Computed values

crystal	symmetry	case	method	remark	result
cubic SrTiO3	Pm-3m	interstitial Cu	DFT-r2SCAN	the spin is unsure; a lower state may be missing	number of unpaired electrons in the +3 charge state 0.0; number of unpaired electrons in the +2 charge state 1; number of unpaired electrons in the +1 charge state 0.0; local magnetic moment on the Cu atom in charge state +2, within its PAW sphere 0.52 μB
two-atom system of uncharged Ba and Au in free space	-	lowest state found, referenced to the free atoms	scalar-relativistic MP2	not checked against measurements	interaction energy at a separation of 1.6 Å 24.68 eV; interaction energy at a separation of 1.8 Å 9.482 eV; interaction energy at a separation of 2 Å 2.536 eV; interaction energy at a separation of 2.2 Å -0.665 eV; interaction energy at a separation of 2.4 Å -2.149 eV
Ge(100)-(2×1) slab fully Cl-capped at the dimers, one Cl per dimer atom	-	etch step (*Ge)2(*GeCl)GeCl + H(g) → (*Ge)2GeHCl + *GeCl• (H• breaking the Ge-Ge dimer bond), cell area 1.28 nm²	HSE06-D3(BJ)//r2SCAN+rVV10 with a ωB97M-V cluster correction	not checked against measurements	reaction energy relative to the separated reactants -1.50 eV
wurtzite Al0.75Sc0.25N with Be on 18.8% of the cation sites and compensating vacancies on 6.25% of the N sites	-	zero pressure, one Al27Sc12Be9N45 SQS, single-domain state	DFT-HSE06	not checked against measurements	e33 2.56 C m⁻²; e31 -0.60 C m⁻²; e15 -0.10 C m⁻²; piezoelectric stress constant e31,f of a clamped thin film -2.34 C m⁻²
dipolar dissociation (DD) channel e⁻ + SbCl2I → Cl⁻ + [SbClI]⁺ + e⁻ (gas phase)	-	-	CCSD(T)//ωB97X-D3(BJ)	not checked against measurements	E_th (thermochemical, 0 K) 7.72 eV
dipolar dissociation (DD) channel e⁻ + GeF2 → F⁻ + [GeF]⁺ + e⁻ (gas phase)	-	-	B2GP-PLYP-D3(BJ)//ωB97X-D3(BJ)	not checked against measurements	E_th (thermochemical, 0 K) 9.75 eV
gas-phase dissociative ionization e⁻ + PbMe4 → PbMe3 + CH3⁺ + 2 e⁻	-	-	r2SCAN-D4//ωB97X-D3(BJ)	not checked against measurements	E_th (thermochemical, 0 K) 12.29 eV
gas-phase dissociative electron attachment e⁻ + CH2=NH → CH2 + NH⁻	-	parent molecule: methanimine	ωB97M-V//ωB97X-D3(BJ)	not checked against measurements	E_th (thermochemical, 0 K) 6.43 eV
non-crystalline Si4O5N2	-	reaction Si-N + H2O → Si-OH + H-N of one molecule with one Si-N bond, for one typical Si–N bond of length 1.73 Å, Si bound to 2 O and 2 N, departing N bound to 3 Si, Si–N–Si angles of 107° and 129° to this bond	r2SCAN+rVV10	not checked against measurements; a learned potential made the glass; other bonds change too	pre-reaction complex (PRC) formation energy from the free gas molecule and the empty glass host -0.63 eV
amorphous phase of In-Ga-Zn-O with 1:4:1 cation stoichiometry	-	O atom (neighbours Ga at 1.86 Å (which has 4 O), Zn at 2.05 Å (4 O), Zn at 2.10 Å (5 O), Ga at 2.14 Å (5 O); 5.52 Å from the defect) at an O vacancy holding one H (charge 0; as H on metal; the missing O was bonded to 2 Ga; nearest metals Ga at 1.8 Å, Ga at 2.5 Å, Zn at 2.7 Å, Ga at 2.8 Å and Zn at 3.0 Å)	HSE06 on r2SCAN geometries	a learned potential made the glass; this form is never the stable one in HSE06	s-orbital spin population in the atom's PAW sphere 0.007 electrons; p component of the local spin magnetization in the PAW sphere 0.070 electrons
first intermediate in the aqueous cleavage of the Si-N bond of Si(NH2)2F-NH2 (a cluster model of silicon nitride) by acid hydrolysis with H3O⁺	-	3 further explicit waters, etchant at 1 mol/L, associative path; at this point: adduct	ωB97M-V/SMD//B3LYP-D4	-	Wiberg bond index (WBI) for the Si-N bond to the departing group 0.77; IAO-derived charge of the silicon center 1.81 e; IAO atomic charge on the departing N atom -1.02 e; new-bond Si–O Wiberg index 0.45
hydroxylated monoclinic HfO2 (-111) facet with 2.3 terminal OH and 2.3 μ-OH groups per nm²	-	C atom (bonded to 2 H, C and Ru) of intact adsorbed (2,4-dimethylpentadienyl)(ethylcyclopentadienyl)ruthenium, adsorption density 0.76 nm⁻²	HSE06 ΔSCF on r2SCAN+rVV10 geometries	its lab check passed, but had no case like this	C 1s core-level binding energy (CLBE, from the surface's pre-adsorption vacuum level, aligned to one measured peak) 288.96 eV
Al-doped Σ13 (320)[001] symmetric tilt grain boundary in fcc Cu	-	one Cu atom replaced by solute per 0.69 nm² of GB, 2.5 Å from the boundary plane	DFT-r2SCAN	this method missed its lab check	segregation energy relative to a substitutional site in bulk Cu (negative = favorable segregation) 0.02 eV
3C-SiC	-	O replacing C, defect charge +1, spin magnetic moment 1 μ_B	DFT-r2SCAN	-	O self-force constant (same in all directions) 6.5 eV/Å²
SiI2OC(CH3)(CHC(CH3)(O))(a) → acac(a) + SiI2(a) on CoSi (100) with Co/Si termination	-	acac: acetylacetonate	RPBE//rev-vdW-DF2	an adsorbate has partly split; the barrier may be too low, as DFT didn't follow the whole path	activation energy (E_a) relative to the adsorbed reactant state 0.59 eV
polar o-phase (Pca21) ZrO2 (001) film with 6 layers of metal ions and vacuum on both sides	-	polar axis [001], 1 HF added to each side of the 27 Å² surface cell, positive and negative refer to the as-cut polarization	PBEsol on r2SCAN+rVV10 geometries	not checked against measurements	E(parent bulk) − E(monoclinic P21/c bulk) 52.3 meV per cation
antiparallel bilayer of WSi2N4 on MoSi2N4 sliding from AbBcBbA BaAcAaB to AbBcBbA CbBaBbC stacking	-	registry given bottom first, anions in caps, strained to a shared lattice constant a	rev-vdW-DF2	not checked against measurements; sensitive to the choice of valence shells	interlayer binding energy (in AbBcBbA BaAcAaB stacking) 25.64 meV/Å²; sliding barrier (out of AbBcBbA BaAcAaB stacking) 39.12 meV per unit cell; sliding barrier per area (out of AbBcBbA BaAcAaB stacking) 5.348 meV/Å²; sliding barrier (out of AbBcBbA CbBaBbC stacking) 0.55 meV per unit cell; peak interlayer shear stress (out of AbBcBbA BaAcAaB stacking) 1104 MPa
La-doped HfO2/SiO2 gate stack on Si(001)	-	O atom (bonded to 2 Si at 1.64 to 1.70 Å with an angle of 128°; 3.2 Å from the defect's centre; 1.4 Å into the amorphous SiO2 from the Si/SiO2 interface at the channel's upper face) at a Si dangling bond (backed by three Si) (charge -1; 0.4 Å into the Si from the Si/SiO2 interface at the channel's upper face) in a stack	DFT-HSE06	one small model of the interface	IAO-derived net atomic charge q(O) in the ground state -0.90 e
gaseous GeCl2(OEt)⁻	-	singlet, anion of: dichloro(ethoxo)germanium	ωB97X-D3(BJ)	-	zero-point vibrational energy 1.972 eV
C2H2_ads → 2 CH_ads on PtSi(011) (Si-term., b < a < c)	-	-	harmonic transition-state theory on rev-vdW-DF2	this method missed its lab check on barriers; the surface itself rearranges	log10 of the forward rate coefficient in s⁻¹ at 200 °C -16.3; log10 of the forward rate coefficient in s⁻¹ at 300 °C -11.2; log10 of the forward rate coefficient in s⁻¹ at 400 °C -7.6; 300 °C reverse rate constant per site at unit coverages, log10(k/s⁻¹) 5.0; log10 of the reactive uptake coefficient per gas-surface collision at T = 300 °C -8.6
gas-phase dissociative ionization e⁻ + Rh(MeCp)(C2H4) → Rh(MeCp)⁺ + C2H4 + 2 e⁻	-	-	ωB97M-V//ωB97X-D3(BJ)	not checked against measurements	E_th (thermochemical, 0 K) 8.07 eV
cristobalite-like GeSe2	I-42d	F interstitial	DD-RSH-CAM	-	shortest F–Ge bond length, q = +1 1.74 Å; shortest F–Ge bond length, q = -1 1.82 Å
SiClI2* → SiI2* + Cl* on C49 TiSi2(021) (Si-terminated, a < c < b setting)	-	-	harmonic transition-state theory on optB88-vdW//rev-vdW-DF2	the same calculation in rev-vdW-DF2 missed its lab check on barriers; the surface itself rearranges; an adsorbate has partly split; the barrier may be far too high, as the path may not begin at the reactant's lowest pose	log10 of the forward rate coefficient in s⁻¹ at 200 °C 5.4; log10 of the forward rate coefficient in s⁻¹ at 300 °C 6.7; log10 of the forward rate coefficient in s⁻¹ at 400 °C 7.5
reaction OF2(g) + e⁻ → OF(g) + F⁻(g)	-	-	B2GP-PLYP-D3(BJ)//ωB97X-D3(BJ)	not checked against measurements	E_th (thermochemical, 0 K) -1.88 eV
the gas-phase dissociative ionization e⁻ + HNEt2 → NEt2⁺ (rearranged) + H + 2 e⁻	-	parent molecule: diethylamine	r2SCAN-D4//ωB97X-D3(BJ)	-	E_th (thermochemical, 0 K) 8.96 eV
two-atom system of uncharged Y and Bi in free space	-	head-on impact, CM-frame energies, lowest electronic state obtained	scalar-relativistic LDA	not checked against measurements	closest-approach distance at 300 eV 0.995 Å; closest-approach distance at 1000 eV 0.740 Å; closest-approach distance at 3000 eV 0.537 Å
NiAl(110) surface carrying 1.1 adsorbed bromine atoms per nm², with no adsorbates beforehand	-	reaction HBr(g) → Br(surface) + 1/2 H2(g), cell area 0.92 nm²	rev-vdW-DF2//r2SCAN+rVV10	r2SCAN+rVV10 missed its lab check	integral reaction energy at this coverage, averaged from zero coverage -1.24 eV
uncovered (111) face of CoSi2 with a terminal silicon–cobalt–silicon trilayer	-	O atom (bonded to H and C; donating an H bond to O) of intact adsorbed hexafluoroacetylacetone (enol), adsorption density 0.91 nm⁻²	r2SCAN on r2SCAN+rVV10 geometries	-	Bader atomic charge q(O) in the electronic ground state -1.20 e; atoms-in-molecules (AIM) charge on O with the core vacancy present and its charge counted -0.76 e; gain in QTAIM electron population of the adsorbate due to the core hole (exaggerates the charge transfer) 0.54
α-AlF3(01-12) at its fivefold site	-	reaction Al* + 3 F* + 3 SiI4(g) → Al vacancy + AlI3(g) + 3 SiFI3(g) at a top Al atom (originally bonded to 5 F), 1.92 nm² cell	RPBE//r2SCAN+rVV10	r2SCAN+rVV10 missed its lab check on which materials etch	overall reaction energy per removed atom 2.61 eV
gaseous SiFCl2I⁻	-	doublet, anion of: dichlorofluoroiodosilane	ωB97X-D3(BJ)	-	zero-point vibrational energy 0.168 eV; min. harmonic vib. freq. 66 cm⁻¹; highest harmonic vibrational frequency 820 cm⁻¹
peroxide defect (q = +2) formed by hole self-trapping in amorphous In-Ga oxide with In:Ga = 1:1	-	residing within a few Å of an O atom with states at the top of the valence band, original first shell: 2 Ga at 1.82 and 1.88 Å, 1 In at 2.26 Å	DFT-r2SCAN	a learned potential made the glass; not checked against measurements, and a related check on crystals missed; one site in one model	transition level (+2/0) below E_c 1.69 eV; transition level (+2/0) above E_v 0.06 eV
c-BN	-	missing B atom next to a missing N atom, charge -1, spin 1/2, about Cs symmetry, nucleus: B with 4 N at 1.52 to 1.59 Å, 1.52 Å from the atom with the most spin, mean of 2 alike	DFT-HSE06	-	boron-11 quadrupole coupling constant (QCC) -0.47 MHz; asymmetry of the EFG tensor 0.89; atomic spin population (Voronoi partitioning) -0.004 electrons; s-orbital spin population in the atom's PAW sphere -0.004 electrons; integrated p spin density inside the atomic PAW sphere -0.011 electrons